DD-PBE0 + transition-state theory with r²SCAN prefactors gives O-vacancy defect in low-density a-InGaZnO4 (4.75 g cm⁻³) (168-atom sample no. 4) (remark: a learned potential made the glass; not checked against measurements; corrected for the glass's own relaxation) a log10 of the defect's diffusivity in cm²/s (at 100 °C, Fermi level at the conduction band minimum, with trapping at charge 0) of -40.9, a log10 of the defect's diffusivity in cm²/s (at 200 °C, Fermi level at the conduction band minimum, with trapping at charge 0) of -32.4, a log10 of the defect's diffusivity in cm²/s (at 300 °C, Fermi level at the conduction band minimum, with trapping at charge 0) of -26.9 and a log10 of the defect's diffusivity in cm²/s (at 400 °C, Fermi level at the conduction band minimum, with trapping at charge 0) of -23.1.